| Compound | Space group | Method | net magnetization [Bohr magnetons per atom] |
|---|---|---|---|
| UPa₂K₂Se₆ | C2/m | r2SCAN+rVV10 | 0.5 |